Formula	Case	Method	Normal kinetic energy of the In atom at 147.81 fs [eV]	Normal kinetic energy of the In atom at 179.23 fs [eV]	Normal kinetic energy of the In atom at 208.63 fs [eV]	Normal kinetic energy of the In atom at 244.63 fs [eV]
pristine (110) facet of In0.5Ga0.5As	recoil ejection of In from the surface, single trajectory, In bonded to 3 As atoms of the slab and 0.71 Å lower than the highest atom, given 6.059 eV of kinetic energy along the outward normal, 1.46 nm² supercell, T = 0 K	r2SCAN molecular dynamics	1.96	1.50	1.18	0.97